Q: What does SevenNet-l3i5 (machine-learned potential) give for Cu1 In1 Ni2 Sn4 (space group P$\bar{3}$m1, no. 164)?
A: The modulus of rigidity (Hill average) is 21.90 GPa, the E$_{VRH}$ is 59.60 GPa, the elastic constant C$_{11}$ is 97.41 GPa, the elastic constant C$_{12}$ is 58.24 GPa, the elastic constant C$_{13}$ is 55.43 GPa and the elastic constant C$_{33}$ is 110.7 GPa.

Task: estimate the PET-MAD-S 1.6 (machine-learned potential) result for F6 Ge1 Li1 Rb1 (space group P312, no. 149).
Answer: elastic constant C$_{44}$ 16.07 GPa, Poisson's ratio ν$_H$ in the Hill approximation 0.291, polycrystalline longitudinal elastic wave velocity v$_l$ 3.921 km/s, transverse wave speed c$_T$ in a polycrystalline solid 2.128 km/s and Debye temperature derived from elastic moduli 284.3 K

Task: estimate the PET-OMat-S (machine-learned potential) result for Hg1 S1 Se1 Zn1 (space group P2/m, no. 10) (remark: without LO-TO splitting).
Answer: highest phonon wavenumber at q = 0 (without LO–TO splitting) 229 cm-1

Task: estimate the SCAN result for Ag1 Ge6 Y2 (space group Amm2, no. 38) (remark: doubtful: it includes the strain energy of another functional's geometry).
Answer: E$_f$ -0.39 eV atom⁻¹

Q: What does MACE-MPA-0 (machine-learned potential) give for Si1 V2 (space group I4/mcm, no. 140)?
A: The modulus of rigidity (Hill average) is 79.15 GPa, the E$_{VRH}$ is 206.9 GPa, the elastic constant C$_{11}$ is 265.1 GPa, the elastic constant C$_{12}$ is 169.1 GPa, the elastic constant C$_{13}$ is 124.7 GPa and the elastic constant C$_{33}$ is 252.1 GPa.

Task: estimate the hybrid DFT (HSE06) result for Cr1 Hf2 N4 Zr1 (space group Pmmm, no. 47).
Answer: atomic volume 11.2 Å³/atom

Task: estimate the DFT-PBEsol result for Ca1 Li1 P1 (space group P6$_3$/mmc, no. 194).
Answer: E$_f$ -1.03 eV atom⁻¹

Task: estimate the MACE-MPA-0 (machine-learned potential) result for La4 O1 P1 Te2 (space group P2/m, no. 10).
Answer: modulus of rigidity (Hill average) 32.88 GPa, E$_{VRH}$ 84.27 GPa, Poisson's ratio ν$_H$ in the Hill approximation 0.282, polycrystalline longitudinal elastic wave velocity v$_l$ 4.097 km/s, transverse wave speed c$_T$ in a polycrystalline solid 2.259 km/s and Debye temperature derived from elastic moduli 247.9 K